DFT results

Compound	Case	Theory	Remark	Mean Ti Born charge Z* parallel to a [e]	Average Born effective charge of Ti along the b axis [e]	Mean Ti Born charge Z* parallel to the c axis [e]	Mean Ge Born charge Z* parallel to a [e]	Average Born effective charge of Ge along the b axis [e]	Mean Ge Born charge Z* parallel to the c axis [e]
(110)-oriented TiO2/GeO2 superlattice in the rutile structure	3 and 1 cation planes in turn, stress-free, space group Pmmm, the ideal rutile cell's axes a ≤ b	PBEsol on r2SCAN+rVV10 geometries	not checked against measurements	5.84	5.84	7.65	5.02	5.02	4.48